Simulation summary

Task: estimate the LC-ωPBE-D3(BJ)/SMD//B3LYP-D4 result for the aqueous cleavage of the W-O bond of WO2(OH)-OWO2OH (a cluster model of WO3) by HF (1 further explicit water, etchant at 1 mol/L, a path on which the metal first binds the new group) (remark: this method missed its lab check; the change with temperature is unreliable; the vibrations don't confirm a saddle; the metal has fewer neighbors than in many solids, so may react far more easily than its film; the metal may hold too few waters; ωB97M-V's barriers on metals are below measured ones; forms with a further bridge, which can be much lower, were left out).
Answer: lg(k/s⁻¹) per bond from Eyring theory at 80 °C and c(etchant) = 1 mol/L 5.0

Task: estimate the LC-ωPBE-D3(BJ)/SMD//B3LYP-D4 result for silicon-germanium bond oxidation by an aqueous etchant of H<sub>2</sub>O<sub>2</sub> plus HF in the SiH(OH)<sub>2</sub>-GeH<sub>3</sub> cluster used to model SiGe (3 more explicit waters, c(etchant) = 1 mol/L, etchant preassembled, oxidation in multiple steps) (remark: this method missed its lab check; the change with temperature is unreliable; ωB97M-V's barriers for Ge and SiGe are far above those from measured etch rates).
Answer: log10 k (Eyring, per bond, k in s⁻¹, 80 °C, 1 M preassociated etchant) -3.6

Q: What does LC-ωPBE-D3(BJ)/SMD//B3LYP-D4 give for HF attack with H<sub>3</sub>O⁺ on the Ge-Ge bond of Ge(GeH<sub>3</sub>)<sub>3</sub>-GeH<sub>3</sub> in aqueous solution (germanium cluster model) (microsolvated with 3 more H2O, 1 mol/L etchant, pre-formed etchant complex, dissociative pathway) (remark: this method missed its lab check; the change with temperature is unreliable; ωB97M-V's barriers for Ge and SiGe are far above those from measured etch rates)?
A: The log10 k (Eyring, per bond, k in s⁻¹, 80 °C, 1 M preassociated etchant) is -14.3.

Task: estimate the r2SCAN-D4/SMD//B3LYP-D4 result for the aqueous cleavage of the Hf-O bond of Hf(OH)3-OTi(OH)3 (a cluster model of doped or mixed HfO2) by F⁻ (3 further explicit waters, etchant at 1 mol/L, a path on which the metal first binds the new group) (remark: this method missed its lab check; the metal has fewer neighbors than in many solids, so may react far more easily than its film; the metal may hold too few waters; ωB97M-V's barriers on metals are below measured ones; forms with a further bridge, which can be much lower, were left out).
Answer: lg(k/s⁻¹) per bond from Eyring theory at 25 °C and c(etchant) = 1 mol/L 2.7

Task: estimate the PBE0-D3(BJ)/SMD//B3LYP-D4 result for Ga–N bond cleavage in Ga(OH)F(H<sub>2</sub>O)-NHGa(OH)<sub>2</sub>(H<sub>2</sub>O) (a cluster model of GaN) by HF<sub>2</sub>⁻ in aqueous solution (3 additional explicit waters, etchant concentration 1 mol/L, via initial coordination of the entering group to the metal) (remark: this method missed its lab check; the change with temperature is unreliable; the metal has fewer neighbors than in many solids, so may react far more easily than its film; the metal may hold too few waters; ωB97M-V's barriers on metals are below measured ones; forms with a further bridge, which can be much lower, were left out).
Answer: lg(k/s⁻¹) per bond from Eyring theory at 80 °C and c(etchant) = 1 mol/L 3.6

Q: What does r2SCAN-D4/SMD//B3LYP-D4 give for the aqueous cleavage of the Si-H bond of SiH(NH2)2-H (a cluster model of hydrogen-rich nitride or polysilazane) by HF (explicit solvation by 3 further H2O, 1 mol dm⁻³ etchant, by an associative mechanism) (remark: this method missed its lab check; the change with temperature is unreliable; probably overstates the barrier, as another protonated group would leave first)?
A: The lg(k/s⁻¹) per bond from Eyring theory at 80 °C and c(etchant) = 1 mol/L is 1.4.

Q: What does LC-ωPBE-D3(BJ)/SMD//B3LYP-D4 give for the aqueous oxidation of the Si-P bond of SiH2(OH)-PH2 (a cluster model of phosphorus-doped silicon) by H2O2 with HF (3 more explicit waters, c(etchant) = 1 mol/L, etchant preassembled, oxidation in multiple steps) (remark: this method missed its lab check; the change with temperature is unreliable)?
A: The log10 k (Eyring, per bond, k in s⁻¹, 80 °C, 1 M preassociated etchant) is -5.0.

Task: estimate the PBE0-D3(BJ)/SMD//B3LYP-D4 result for Si–O bond cleavage in SiF<sub>3</sub>-OTi(OH)<sub>3</sub> (titanium silicate cluster model) by OH⁻ in aqueous solution (explicit solvation by 3 further H2O, 1 mol dm⁻³ etchant, by an associative mechanism) (remark: this method missed its lab check; the change with temperature is unreliable; the metal has fewer neighbors than in many solids, so may react far more easily than its film; the metal may hold too few waters; forms with a further bridge, which can be much lower, were left out).
Answer: lg(k/s⁻¹) per bond from Eyring theory at 80 °C and c(etchant) = 1 mol/L 2.1

Q: What does LC-ωPBE-D3(BJ)/SMD//B3LYP-D4 give for the aqueous oxidation of the Si-C bond of Si(OSiH<sub>3</sub>)(OH)<sub>2</sub>-CH<sub>3</sub> (a cluster model of a low-k organosilicate) by peracetic acid (reactants plus 3 explicit H2O, etchant conc. 1 M, multistep oxidative route) (remark: this method missed its lab check; the change with temperature is unreliable; B3LYP-D4 and ωB97M-V disagree, so the saddle may be misplaced)?
A: The lg(k/s⁻¹) per bond from Eyring theory at 80 °C and c(etchant) = 1 mol/L is -15.9.

Task: estimate the LC-ωPBE-D3(BJ)/SMD//B3LYP-D4 result for the cleavage of the Al–N bond by aqueous F⁻ in the AlCl₂(H₂O)-NHAl(OH)₂(H₂O) cluster model of AlN (3 additional explicit water molecules, 1 M etchant, pathway in which the metal first binds the incoming group) (remark: this method missed its lab check; the change with temperature is unreliable; the metal has fewer neighbors than in many solids, so may react far more easily than its film; the metal may hold too few waters; ωB97M-V's barriers on metals are below measured ones; forms with a further bridge, which can be much lower, were left out).
Answer: lg(k/s⁻¹) per bond from Eyring theory at 80 °C and c(etchant) = 1 mol/L 4.1

Q: What does r2SCAN-D4/SMD//B3LYP-D4 give for the oxidative attack of H<sub>2</sub>O<sub>2</sub> on the Ga–P bond of the Ga(OH)<sub>2</sub>(H<sub>2</sub>O)–PH<sub>2</sub> cluster model of GaP in water (reactants plus 6 explicit H2O, etchant conc. 1 M, multistep oxidative route) (remark: this method missed its lab check; the change with temperature is unreliable; the metal has fewer neighbors than in many solids, so may react far more easily than its film; the metal may hold too few waters; ωB97M-V's barriers on metals are below measured ones)?
A: The lg(k/s⁻¹) per bond from Eyring theory at 80 °C and c(etchant) = 1 mol/L is 4.3.

Q: What does r2SCAN-D4/SMD//B3LYP-D4 give for the aqueous cleavage of the Si-Si bond of SiH3-SiH3 (a cluster model of silicon) by HF (6 further explicit waters, etchant at 1 mol/L, associative path) (remark: this method missed its lab check; the change with temperature is unreliable)?
A: The lg(k/s⁻¹) per bond from Eyring theory at 80 °C and c(etchant) = 1 mol/L is -2.5.

Task: estimate the DLPNO-CCSD(T)/CBS//B3LYP-D4 plus ωB97M-V/SMD solvation result for the aqueous oxidation of the Si-B bond of SiH2(OH)-BH3⁻ (a cluster model of boron-doped silicon) by H2O2 with NH3 (3 additional explicit water molecules, 1 M preassociated etchant, single-step oxidation) (remark: this method missed its lab check; the change with temperature is unreliable).
Answer: log10 k (Eyring, per bond, k in s⁻¹, 80 °C, 1 M preassociated etchant) -3.2

Task: estimate the ωB97M-V/C-PCM//B3LYP-D4 result for the aqueous oxidation of the Ge-Si bond of Ge(SiH3)2(OH)-SiH3 (a cluster model of SiGe) by H2O2 with F⁻ (3 further explicit waters, etchant at 1 mol/L, its parts already together, multistep oxidation) (remark: this method missed its lab check; the change with temperature is unreliable; ωB97M-V's barriers for Ge and SiGe are far above those from measured etch rates).
Answer: log10 k (Eyring, per bond, k in s⁻¹, 80 °C, 1 M preassociated etchant) 2.8

Task: estimate the LC-ωPBE-D3(BJ)/SMD//B3LYP-D4 result for the aqueous cleavage of the Si-O bond of Si(CH=CH2)(CH3)2-OSiH3 (a cluster model of a silylated oxide or low-k film) by acid hydrolysis with H3O⁺ (adduct-free direct pathway, 1 M etchant, 3 added explicit waters) (remark: this method missed its lab check; the change with temperature is unreliable; probably too high, as the hydronium must stay beside the bond).
Answer: lg(k/s⁻¹) per bond from Eyring theory at 80 °C and c(etchant) = 1 mol/L -2.1 and lg(k/s⁻¹) per bond from Eyring theory at 160 °C and c(etchant) = 1 mol/L -0.7

Q: What does ωB97M-V/C-PCM//B3LYP-D4 give for the aqueous oxidation of the Si-Si bond of SiH2(SiH3)-SiH3 (a cluster model of silicon) by H2O2 (4 further explicit waters, etchant at 1 mol/L, multistep oxidation) (remark: this method missed its lab check; the change with temperature is unreliable)?
A: The lg(k/s⁻¹) per bond from Eyring theory at 80 °C and c(etchant) = 1 mol/L is -7.2.

Q: What does ωB97M-V/C-PCM//B3LYP-D4 give for HF-induced splitting of GaCl<sub>2</sub>(H<sub>2</sub>O)-OGa(OH)<sub>2</sub>(H<sub>2</sub>O) (Ga<sub>2</sub>O<sub>3</sub> model cluster) at its Ga–O bond under aqueous conditions (3 additional explicit waters, etchant concentration 1 mol/L, via initial coordination of the entering group to the metal) (remark: this method missed its lab check; the change with temperature is unreliable; the metal has fewer neighbors than in many solids, so may react far more easily than its film; the metal may hold too few waters; ωB97M-V's barriers on metals are below measured ones; forms with a further bridge, which can be much lower, were left out)?
A: The lg(k/s⁻¹) per bond from Eyring theory at 80 °C and c(etchant) = 1 mol/L is 10.3.

Task: estimate the LC-ωPBE-D3(BJ)/SMD//B3LYP-D4 result for H<sub>3</sub>O⁺-assisted cleavage of the Si–Ge bond by HF in water for the Si(GeH<sub>3</sub>)<sub>2</sub>(OH)-GeH<sub>3</sub> cluster model of SiGe (explicit solvation by 3 extra waters, 1 molar etchant in preassociated form, associative channel) (remark: this method missed its lab check; the change with temperature is unreliable; ωB97M-V's barriers for Ge and SiGe are far above those from measured etch rates).
Answer: log10 k (Eyring, per bond, k in s⁻¹, 80 °C, 1 M preassociated etchant) -7.7

Task: estimate the PBE0-D3(BJ)/SMD//B3LYP-D4 result for the Zr–O cleavage reaction Zr(OH)<sub>3</sub>–OSi(OH)<sub>3</sub> + HF + H<sub>3</sub>O⁺ in water (zirconium silicate cluster model) (reactants plus 3 explicit H2O, preformed etchant complex conc. 1 M, incoming group attaches to the metal first) (remark: this method missed its lab check; the change with temperature is unreliable; the metal has fewer neighbors than in many solids, so may react far more easily than its film; the metal may hold too few waters; ωB97M-V's barriers on metals are below measured ones; forms with a further bridge, which can be much lower, were left out).
Answer: log10 k (Eyring, per bond, k in s⁻¹, 80 °C, 1 M preassociated etchant) 3.9

Task: estimate the ωB97M-V/C-PCM//B3LYP-D4 result for the oxidation of the Si–H bond in the silicon cluster model SiH(SiH<sub>3</sub>)<sub>2</sub>–H by HO<sub>2</sub>⁻ in aqueous solution (1 M etchant solution, multistep oxidation mechanism, no additional H₂O modeled explicitly) (remark: this method missed its lab check; the change with temperature is unreliable; probably too high, as this functional overestimates saddles with a long O-O bond; with so few waters the barrier may be far off).
Answer: lg(k/s⁻¹) per bond from Eyring theory at 80 °C and c(etchant) = 1 mol/L 3.2

Task: estimate the r2SCAN-D4/SMD//B3LYP-D4 result for the aqueous cleavage of the Ge-Ge bond of Ge(OH)3-GeH3 (a cluster model of germanium) by acid hydrolysis with H3O⁺ (3 further explicit waters, etchant at 1 mol/L, associative path) (remark: this method missed its lab check; the change with temperature is unreliable; probably too high, as the hydronium must stay beside the bond; ωB97M-V's barriers for Ge and SiGe are far above those from measured etch rates).
Answer: lg(k/s⁻¹) per bond from Eyring theory at 80 °C and c(etchant) = 1 mol/L -17.8 and lg(k/s⁻¹) per bond from Eyring theory at 160 °C and c(etchant) = 1 mol/L -14.3

Q: What does LC-ωPBE-D3(BJ)/SMD//B3LYP-D4 give for the In-N bond cleavage of InCl<sub>2</sub>(H<sub>2</sub>O)-NHIn(OH)<sub>2</sub>(H<sub>2</sub>O) by aqueous H<sub>2</sub>O<sub>2</sub> on a path conserving the O-O bond of H<sub>2</sub>O<sub>2</sub>, with InCl<sub>2</sub>(H<sub>2</sub>O)-NHIn(OH)<sub>2</sub>(H<sub>2</sub>O) a cluster model of InN (3 additional explicit waters, etchant concentration 1 mol/L, via initial coordination of the entering group to the metal) (remark: this method missed its lab check; the change with temperature is unreliable; the metal has fewer neighbors than in many solids, so may react far more easily than its film; the metal may hold too few waters; ωB97M-V's barriers on metals are below measured ones; forms with a further bridge, which can be much lower, were left out)?
A: The lg(k/s⁻¹) per bond from Eyring theory at 80 °C and c(etchant) = 1 mol/L is 3.2.

Task: estimate the LC-ωPBE-D3(BJ)/SMD//B3LYP-D4 result for the MoO<sub>2</sub>(OH)-NHMoO<sub>2</sub>OH + HF/H<sub>3</sub>O⁺ reaction (aq, Mo–N cleavage, cluster model of oxidized Mo nitride surface) (reactants plus 3 explicit H2O, preformed etchant complex conc. 1 M, incoming group attaches to the metal first) (remark: this method missed its lab check; the change with temperature is unreliable; the metal has fewer neighbors than in many solids, so may react far more easily than its film; the metal may hold too few waters; ωB97M-V's barriers on metals are below measured ones; forms with a further bridge, which can be much lower, were left out).
Answer: log10 k (Eyring, per bond, k in s⁻¹, 80 °C, 1 M preassociated etchant) 7.1

Task: estimate the r2SCAN-D4/SMD//B3LYP-D4 result for the cleavage of the Ge–Ge bond in the Ge cluster model GeH<sub>2</sub>(GeH<sub>3</sub>)-GeH<sub>3</sub> by aqueous OH⁻ (adduct-free direct pathway, 1 M etchant, 4 added explicit waters) (remark: this method missed its lab check; the change with temperature is unreliable; ωB97M-V's barriers for Ge and SiGe are far above those from measured etch rates).
Answer: lg(k/s⁻¹) per bond from Eyring theory at 80 °C and c(etchant) = 1 mol/L -3.0